With DFT-HSE06, we obtain for near-interfacial V_O in an amorphous HfO2/InGaZn4O7 bilayer, both layers amorphous (layer: amorphous HfO2, distance from interface 2: 4.3 Å, bonded atoms: 4 Hf) (remark: one site in one model; shallow levels aren't counted; a lower structure may be missing) a most stable charge state over the full EF range of the a-InGaZn4O7 bandgap of 2 e.
Calculations on Hf_Zn near the a-Al2O3/a-InGaZn4O7 interface (d_int = 2.3 Å (in a-InGaZn4O7, from interface #1)) with TASK (remark: one site in one model; shallow levels aren't counted) yield a most stable charge state over the full EF range of the a-InGaZn4O7 bandgap of 2 e.